Computed values

Crystal  Symmetry  System  Theory  Remark  Result
GeH4 on chlorinated monoclinic HfO2(-111) with 2.3 terminal and 6.9 bridging Cl per nm²  -  molecular adsorption, coverage 0.76 nm⁻²  r²SCAN+rVV10  -  deformation energy of the surface 0.00 eV; E(adsorbate in adsorbed geometry) − E(relaxed free adsorbate) 0.00 eV; interaction energy of the deformed adsorbate and surface -0.19 eV; Ec^nl contribution to E_ads -0.13 eV; zero-point vibrational energy difference upon adsorption 0.02 eV; highest normal-mode wavenumber of the adsorbate in the harmonic approximation 2180 cm⁻¹
Si (Fd-3m) with As on 0.463% of the Si sites (2.3×10²⁰ cm⁻³)  -  periodic array of neutral dopants, at the undoped r2SCAN lattice  DFT-r2SCAN  not checked against measurements  calculated bandgap variation arising from impurity-induced lattice strain alone 0.000 eV
LuSi  Cmcm  off-center N on Si's site  DFT-PBEsol  not checked against measurements  formation energy relative to the most stable N site in the extreme Lu-rich limit, where a native defect has zero formation energy 0.00 eV; formation energy relative to the most stable N site in the extreme Si-rich limit, where a native defect has zero formation energy 2.78 eV; formation energy above that of the most favorable N site, for chemical potentials at the middle of their allowed range 1.01 eV
CH3–Si(111) with one CH3 on every atop site  -  band of the antisymmetric C-H stretch of CH3 bonded to Si (18 modes per cell), 1.2 nm² per periodic cell  DFT-PBEsol  not checked against measurements  IIR per cell (E ⊥ surface) 0.2 km/mol